{"compound": "ordered ZrTe1.75Se0.25", "space_group": "P3m1", "method": "HSE06+D3(BJ)", "remark": "doubtful: it includes the strain energy of another functional's geometry", "E_mix (ref. ZrTe2 and ZrSe2, both P-3m1) [meV per atom]": 7.007}